r²SCAN+rVV10 run on C24H16O4 (space group C2) finished: ΔE_f = -0.13 eV/atom
r²SCAN+U run on SrTiF5 (space group P2_1/c) finished: ΔE_f = -3.94 eV/atom
r²SCAN run on MgAs2Se4 (space group C2/m) finished: ΔE_f = -0.41 eV/atom
r²SCAN run on PdAgZn2 (space group P2/m) finished: ΔE_f = -0.30 eV/atom
r²SCAN run on Y5ScAg4 (space group P4/mmm) finished: ΔE_f = -0.24 eV/atom
r²SCAN run on Ta4Ni5Sn5 (space group I-4) finished: ΔE_f = -0.24 eV/atom
r²SCAN+U run on Cu2RhO2(SeO4) (space group C2/c) finished: ΔE_f = -0.77 eV/atom
r²SCAN run on InGa2CrSe6 (space group C2/c) finished: ΔE_f = -0.67 eV/atom
r²SCAN run on ZrNbAs (space group Pnma) finished: ΔE_f = -0.99 eV/atom
r²SCAN+U run on Zr11VO24 (space group Pmm2) finished: ΔE_f = -3.69 eV/atom
r²SCAN+rVV10 run on C4H4N8 (space group P21/c) finished: ΔE_f = 0.30 eV/atom
r²SCAN+U run on Cs2PuO3 (space group Cmc2_1) finished: ΔE_f = -2.47 eV/atom
r²SCAN+U run on K2Co2PdO6 (space group C2/m) finished: ΔE_f = -1.28 eV/atom
r²SCAN run on CaCo2GeSi (space group I4mm) finished: ΔE_f = -0.47 eV/atom
r²SCAN run on SrCa5 (space group Amm2) finished: ΔE_f = -0.01 eV/atom
r²SCAN run on LiGaSiO4 (space group Pna2_1) finished: ΔE_f = -2.57 eV/atom